DFT results

| formula | system | functional | remark | result |
|---|---|---|---|---|
| a-InGaZnO (In:Ga:Zn = 2:2:1) | In atom (bonded to 6 O at 2.07 to 2.57 Å), non-defective cell, melt-quench realization 1 | LAK on r2SCAN geometries | such values missed their lab check, which had only other elements; a learned potential made the glass | quadrupole coupling constant C_Q of ¹¹⁵In 209 MHz |
| a-InGaZnO (In:Ga:Zn = 1:3:2) | In atom (bonded to 6 O; 2.90 Å from the defect) at interstitial H (charge -1; as a hydroxyl; nearest metals Ga at 2.4 Å, Zn at 2.6 Å, In at 2.9 Å, Zn at 3.0 Å and Zn at 3.0 Å) | LAK on r2SCAN geometries | such values missed their lab check, which had only other elements; a learned potential made the glass; metals trap two of the electrons, and in HSE06 such forms are almost never as stable as charge +1; includes a lasting rearrangement of the glass | quadrupole coupling constant C_Q of ¹¹⁵In 324 MHz |
| amorphous oxide of In and Ga in the atomic ratio 1:5 | In atom (bonded to 6 O; 3.86 Å from the defect) at interstitial H (charge -1; as a hydroxyl; nearest metals Ga at 2.5 Å, Ga at 2.5 Å, Ga at 2.7 Å, Ga at 3.0 Å and Ga at 3.1 Å) | DFT-r2SCAN | such values missed their lab check, which had only other elements; a learned potential made the glass; metals trap two of the electrons, and in HSE06 such forms are almost never as stable as charge +1; includes a lasting rearrangement of the glass | quadrupole coupling constant C_Q of ¹¹⁵In 128 MHz; asymmetry parameter η of the electric field gradient tensor 0.88 |
| a-InGaZnO (In:Ga:Zn = 10:1:1) | In atom (bonded to 5 O; 3.65 Å from the defect) at interstitial H (charge +1; as a hydroxyl; nearest metals In at 2.6 Å, In at 2.6 Å, Ga at 2.7 Å, In at 3.1 Å and Zn at 3.2 Å) | LAK on r2SCAN geometries | such values missed their lab check, which had only other elements; a learned potential made the glass | quadrupole coupling constant C_Q of ¹¹⁵In -128 MHz |
| a-InGaZnO4 | In atom (bonded to 6 O; 3.52 Å from the defect) at an O vacancy holding two H (charge 0; as two H on metals; the missing O was bonded to 2 Ga and 1 Zn; nearest metals Ga at 1.9 Å, Zn at 2.1 Å, Ga at 2.5 Å, Ga at 3.1 Å and Zn at 3.4 Å) | DFT-r2SCAN | such values missed their lab check, which had only other elements; a learned potential made the glass | quadrupole coupling constant C_Q of ¹¹⁵In 217 MHz; asymmetry parameter η of the electric field gradient tensor 0.75 |
| a-InGaZnO (In:Ga:Zn = 4:1:1) | In atom (bonded to 6 O at 2.07 to 2.39 Å), non-defective cell, melt-quench realization 1 | HSE06 on r2SCAN geometries | such values missed their lab check, which had only other elements; a learned potential made the glass; the sign means little, as η is near 1 | quadrupole coupling constant C_Q of ¹¹⁵In 194 MHz |
| amorphous In-Ga-Zn oxide (In:Ga:Zn = 4:2:3) | In atom (bonded to 6 O; 2.53 Å from the defect) at interstitial H (charge +1; as a hydroxyl; nearest metals Zn at 2.5 Å, Zn at 2.5 Å, In at 2.5 Å, Ga at 2.8 Å and Ga at 2.8 Å) | HSE06 on r2SCAN geometries | such values missed their lab check, which had only other elements; a learned potential made the glass | quadrupole coupling constant C_Q of ¹¹⁵In -389 MHz |
| amorphous In-Ga-Zn oxide (In:Ga:Zn = 2:1:2) | In atom (bonded to 6 O; 3.51 Å from the defect) at an O vacancy holding two H (charge 0; as two H on metals; the missing O was bonded to 1 In, 1 Ga and 2 Zn; nearest metals Zn at 2.0 Å, Zn at 2.0 Å, Ga at 2.5 Å, In at 2.8 Å and Zn at 3.1 Å) | LAK on r2SCAN geometries | such values missed their lab check, which had only other elements; a learned potential made the glass; includes a lasting rearrangement of the glass | quadrupole coupling constant C_Q of ¹¹⁵In 191 MHz |
| a-InGaZnO (In:Ga:Zn = 5:1:3) | In atom (bonded to 5 O; 3.59 Å from the defect) at an O vacancy holding one H (charge -1; as H on metal; the missing O was bonded to 3 In and 1 Zn; nearest metals In at 1.9 Å, Zn at 2.3 Å, In at 2.3 Å, In at 2.5 Å and In at 3.7 Å) | HSE06 on r2SCAN geometries | such values missed their lab check, which had only other elements; a learned potential made the glass; it may ionize in a larger cell; metals trap two of the electrons, and in HSE06 such forms are almost never as stable as charge +1 | quadrupole coupling constant C_Q of ¹¹⁵In -268 MHz |
| amorphous In-Ga oxide (In:Ga = 1:1) | In atom (bonded to 6 O at 2.07 to 2.41 Å), defect-free, quenched sample 1 | HSE06 on r2SCAN geometries | such values missed their lab check, which had only other elements; a learned potential made the glass; the sign means little, as η is near 1 | quadrupole coupling constant C_Q of ¹¹⁵In 211 MHz |
| a-InGaZnO (In:Ga:Zn = 3:1:2) | In atom (bonded to 5 O; 3.93 Å from the defect) at interstitial H (charge -1; as H on metal; nearest metals Zn at 1.7 Å, In at 1.9 Å, Ga at 2.4 Å, Zn at 3.2 Å and In at 3.3 Å) | HSE06 on r2SCAN geometries | such values missed their lab check, which had only other elements; a learned potential made the glass; usually not the lowest form at this charge; the sign means little, as η is near 1 | quadrupole coupling constant C_Q of ¹¹⁵In 134 MHz |
| a-In2O3 | In atom (bonded to 6 O; to 5 O without the defect; 2.65 Å from the defect) at interstitial H (charge -1; as a hydroxyl; nearest metals In at 2.6 Å, In at 2.6 Å, In at 2.8 Å, In at 2.9 Å and In at 3.0 Å) | HSE06 on r2SCAN geometries | such values missed their lab check, which had only other elements; a learned potential made the glass; it may ionize in a larger cell; metals trap two of the electrons, and in HSE06 such forms are almost never as stable as charge +1; includes a lasting rearrangement of the glass | quadrupole coupling constant C_Q of ¹¹⁵In -310 MHz |